A v_Sn⁰ center (next to 4 S and 2 Se) in VSn₃S₆Se₂ (space group Cm) (24-site supercell, all Δμ = 0 relative to the elemental phases) was studied in LDA (remark: doubtful: it includes the strain energy of another functional's geometry), where its formation energy equals 2.9 eV.

A V_P⁰ center (site 3 of 6) in Al₇P₆As (space group R3m) (56-site supercell, all Δμ = 0 relative to the elemental phases) was studied in MACE-MPA-0 (machine-learned potential), where its formation energy equals 3.5 eV.

A Ga_Cu⁰ center in CuGaSi₂O₆ (space group R3) (40-site supercell, all Δμ = 0 relative to the elemental phases) was studied in MS1 (remark: doubtful: it includes the strain energy of another functional's geometry), where its formation energy equals 1.7 eV.

Within rVV10, a Geᵢ⁰ center in SnGeS₂Se₂ (space group P3m1) (24-site supercell, all Δμ = 0 relative to the elemental phases) is found to have a formation energy of -0.7 eV.

A neutral Mo-on-Si antisite (next to 4 Mo, 2 Si and 4 Ta) in Ta2WMo2Si3 (space group C2/c) (32-atom cell, from the pure elements) was studied in PET-MAD-S 1.6 (machine-learned potential), where its formation energy equals 2.6 eV.

A V_Ge⁰ center (site 2 of 3) in ZrNi₆Ge₆ (zirconium nickel germanide) (space group P3̄1m) (39-site supercell, all Δμ = 0 relative to the elemental phases) was studied in BEEF-vdW (remark: doubtful: it includes the strain energy of another functional's geometry), where its formation energy equals 1.2 eV.

Within MS2, a V_Si⁰ center in GeSiO₄ (space group P4̄2₁m) (24-site supercell, all Δμ = 0 relative to the elemental phases) (remark: doubtful: it includes the strain energy of another functional's geometry) is found to have a formation energy of 14.5 eV.

A Sn_Pt⁰ center (site 4 of 4) in Pt₉ZnSn₂ intermetallic (space group P4/mmm) (24-site supercell, all Δμ = 0 relative to the elemental phases) was studied in PBEsol, where its formation energy equals -0.2 eV.

Within LDA, a V_Rh⁰ center in Li₂RhGa intermetallic (space group F4̄3m) (32-site supercell, all Δμ = 0 relative to the elemental phases) is found to have a formation energy of 1.2 eV.

Within MACE-MPA-0 (machine-learned potential), a V_Be⁰ center in BeO (beryllium oxide) (space group Pm3̄n) (48-atom supercell, O-rich conditions) is found to have a formation energy of -0.6 eV.

A Ni_P⁰ center in YbNi₄P₂ (ytterbium nickel phosphide) (space group P4₂/mnm) (28-site supercell, all Δμ = 0 relative to the elemental phases) was studied in HSE06 (remark: doubtful: it includes the strain energy of another functional's geometry), where its formation energy equals 3.2 eV.

A V_Sn⁰ center in SnSi₅CGe₅ (space group Pmm2) (48-site supercell, all Δμ = 0 relative to the elemental phases) was studied in r2SCAN, where its formation energy equals 0.1 eV.

Within PBEsol, a V_Sn⁰ center (site 2 of 2) in MgSn₃ intermetallic (space group I4/mmm) (32-atom supercell, Mg-rich conditions) is found to have a formation energy of 0.4 eV.

A neutral O interstitial in HfNbTi2O8 (space group C222) (36-atom cell, from the pure elements) was studied in HSE06 (remark: doubtful: it includes the strain energy of another functional's geometry), where its formation energy equals -2.0 eV.

Within r2SCAN, a neutral B interstitial in MgY4Te5 (space group I4/m) (30-atom cell, from the pure elements) is found to have a formation energy of 1.2 eV.

A Sb_In⁰ center in InAl₃As₂Sb₂ (space group Cmm2) (32-site supercell, all Δμ = 0 relative to the elemental phases) was studied in r²SCAN+D3(BJ), where its formation energy equals 1.9 eV.